{"formula": "orthorhombic As3 In5 Se3", "sg": "Pmm2", "xc": "HSE06 with spin-orbit coupling where it matters, at 300 K", "hole density-of-states effective mass (HSE06) [mₑ]": 1.67}
{"formula": "hexagonal Al2 Ca1 P2", "sg": "P63/mmc", "xc": "r2SCAN", "ΔEf [eV/atom]": -0.89}
{"formula": "NbSeS", "sg": "Pnma", "xc": "r2SCAN+D4", "volumetric mass density [g cm⁻³]": 5.28, "energy relative to the most stable decomposition products [meV atom⁻¹]": 9, "DOS(EF) [per eV per atom]": 0.42}
{"formula": "orthorhombic Se2 Te1 Zn3", "sg": "Imm2", "xc": "r2SCAN+rVV10", "volumetric mass density [g cm⁻³]": 5.50, "energy relative to the most stable decomposition products [meV atom⁻¹]": 16, "cohesive energy of the solid [eV/atom]": 2.87}
{"formula": "orthorhombic Hf3 N1 Zr6", "sg": "Cmc21", "case": "(100) slab", "xc": "r2SCAN", "work function Φ [eV]": 3.11}
{"formula": "tetragonal Ge1 S4 Zn2", "sg": "I-42m", "xc": "HSE06", "HSE06 bulk modulus [GPa]": 44, "elastic shear modulus μ at the HSE06 level [GPa]": 26, "modulus of elasticity (HSE06) [GPa]": 65}
{"formula": "orthorhombic Mn4 Nd1 Si2", "sg": "Cmmm", "case": "(130) slab", "xc": "r2SCAN", "work function Φ [eV]": 3.62}
{"formula": "monoclinic Co1 Cu2 Sc8", "sg": "C2/m", "xc": "r2SCAN", "elastic shear modulus [GPa]": 37, "E-modulus [GPa]": 95}
{"formula": "hexagonal O9 Tl1 U3", "sg": "P6/mmm", "xc": "r2SCAN", "ΔEf [eV/atom]": -3.04}
{"formula": "Mg2GeSiN4", "sg": "Pmn21", "case": "Pt on Si's site", "xc": "the study of a defect (r2SCAN, against HSE06's band edges)", "E_form (mid-gap Fermi level, growth conditions favoring the defect) [eV]": 6.85}
{"formula": "orthorhombic Co1 Sc1 Zr2", "sg": "Pnma", "case": "(110) slab, no spin", "xc": "r2SCAN", "work function Φ [eV]": 3.77}
{"formula": "orthorhombic Al2 Hf3 Pd3", "sg": "Cmcm", "case": "(010) slab", "xc": "r2SCAN", "work function Φ [eV]": 4.18}
{"formula": "hexagonal Ag3 Ba1 Te3", "sg": "P63/m", "xc": "r2SCAN", "bulk elastic modulus [GPa]": 23}
{"formula": "tetragonal Al1 As1 O4", "sg": "I-4", "case": "neutral oxygen vacancy", "xc": "r2SCAN", "vacancy-induced change in total magnetic moment [μ_B]": 0.00}
{"formula": "tetragonal Bi2 In1 Sr1", "sg": "P4/nmm", "case": "(112) slab", "xc": "r2SCAN+rVV10", "surface energy per unit area [J m⁻²]": 0.44}
{"formula": "orthorhombic Ba1 Pd3 Sb1", "sg": "Imma", "case": "(013) slab", "xc": "r2SCAN+rVV10", "surface energy per unit area [J m⁻²]": 1.10}
{"formula": "orthorhombic Ti1 W1", "sg": "Cmmm", "case": "(010) slab", "xc": "the study of adsorption in HSE06+D4 (starting from r2SCAN's structures)", "HSE06+D4 adsorption energy of hydrogen [eV]": -1.28}
{"formula": "La2ZnBi4", "sg": "P-4m2", "case": "(112) surface", "xc": "r2SCAN+rVV10", "work function Φ [eV]": 4.08}
{"formula": "tetragonal Cu2 Ga1 Pt1", "sg": "P4/mmm", "xc": "r2SCAN", "net magnetic moment μ [Bohr magnetons per atom]": 0.00}
{"formula": "orthorhombic Co2 Nb1 Y2", "sg": "Immm", "case": "(013) slab", "xc": "r2SCAN", "surface energy per unit area [J m⁻²]": 1.60}
{"formula": "orthorhombic Ga1 I1 Te1", "sg": "Pnma", "xc": "r2SCAN+rVV10", "bulk elastic modulus [GPa]": 19}
{"formula": "orthorhombic Ca1 O1 Zr3", "sg": "Cmcm", "xc": "r2SCAN", "elastic shear modulus [GPa]": 43, "E-modulus [GPa]": 108}
{"formula": "cubic Nb3 W1", "sg": "Fm-3m", "xc": "r2SCAN+rVV10", "elastic shear modulus [GPa]": 40, "E-modulus [GPa]": 112}
{"formula": "Mg4In5Ga", "sg": "P-1", "xc": "r2SCAN", "ΔEf [eV/atom]": -0.09}
{"formula": "Fe3B4", "sg": "Immm", "xc": "r2SCAN", "theoretical bandgap [eV]": 0.00}
{"formula": "monoclinic Co1 Y2", "sg": "C2/m", "xc": "r2SCAN", "net magnetic moment μ [Bohr magnetons per atom]": 0.00}
{"formula": "trigonal Cs1 Sb1 Sn1 Te3", "sg": "P3m1", "xc": "r2SCAN+rVV10", "ΔEf [eV/atom]": -0.51}
{"formula": "Tm2Mn2Co15", "sg": "R-3m", "xc": "r2SCAN", "remark": "4f moments left out", "net magnetic moment μ [Bohr magnetons per atom]": 1.65}
{"formula": "anatase TiO2", "sg": "I41/amd", "xc": "r2SCAN+rVV10", "elastic shear modulus [GPa]": 62, "E-modulus [GPa]": 169, "expt.": "TiO2 (phase not stated): shear modulus = 110 GPa (typical, dense ceramic), Young's modulus = 280 GPa (typical, dense ceramic)"}
{"formula": "orthorhombic Ag(C5H5N)(SCN)", "sg": "P212121", "case": "(101) slab, atoms: as cut", "xc": "r2SCAN+rVV10", "ionization energy (IE) calculated with a semilocal XC functional [eV]": 5.09, "electron affinity Eea calculated with a semilocal XC functional [eV]": 2.52}
{"formula": "orthorhombic Ag3 Au4", "sg": "Immm", "xc": "r2SCAN+rVV10", "bulk elastic modulus [GPa]": 143}
{"formula": "CrSbO4", "sg": "Cmmm", "xc": "r2SCAN+U", "OH* binding free energy ΔG_OH [eV]": 1.04, "OER overpotential [V]": 0.46, "Gibbs free energy change for converting adsorbed OH to adsorbed O [eV]": 1.09, "absolute difference between 1.6 eV and the free energy change of the OH-to-O step [eV]": 0.51}